DFT results

compound & symmetry & method & spectral bandwidth of optical hyperbolicity [eV] & CIELAB chroma & CIELAB L* & CIE a* & CIE 1976 colour parameter b* & minimum plasma energy over polarizations [eV] \\
\hline
InSn4 & Cmmm, no. 65 & r²SCAN & 0.00 & 2 & 93 & -1 & -2 & 8.49 \\
CaCu4Sn2 & I4/mcm, no. 140 & r²SCAN & 0.00 & 1 & 78 & 0.00 & -1 & 4.92 \\
C15 YRh2 & - & r²SCAN & 0.00 & 5 & 83 & 5 & 0.00 & 3.70 \\
YBiTe4 & P4/nmm, no. 129 & r²SCAN+rVV10 & 1.76 & 6 & 78 & 3 & 6 & 0.51 \\
HfZrSiBr2 & P3m1 & r²SCAN+rVV10 & 1.24 & 8 & 60 & -4 & 6 & 0.54 \\
ThAsSe & P4/nmm, no. 129 & r²SCAN & 1.10 & 10 & 58 & 3 & -9 & 1.15 \\
LuMgAl & P-62m, no. 189 & r²SCAN & 0.00 & 3 & 85 & -1 & 3 & 2.22 \\
SrAu2Al2 & P4/nmm, no. 129 & r²SCAN & 0.00 & 2 & 86 & -1 & 1 & 3.35 \\
Mg2Ga2N & P-3m1, no. 164 & r²SCAN+rVV10 & 1.03 & 2 & 86 & -2 & 0.00 & 3.07 \\
C49 HfSi2 & Cmcm, no. 63 & r²SCAN & 0.00 & 1 & 78 & -1 & 1 & 2.70 \\
SrTl4 & I4/mmm & r²SCAN & 0.00 & 3 & 90 & 0.00 & 3 & 4.72 \\
Sr3In11 & Immm & r²SCAN & 0.00 & 2 & 85 & -2 & -2 & 3.99 \\
ThIrGa & P-62m & r²SCAN & 0.00 & 5 & 75 & 4 & -2 & 3.00 \\
Mg2Hg2Al & I4mm, no. 107 & r²SCAN & 0.00 & 2 & 93 & -2 & -1 & 7.57 \\
Na2Li3Hg2Bi5 & P3m1 & r²SCAN+rVV10 & 0.00 & 2 & 79 & -1 & 1 & 1.62 \\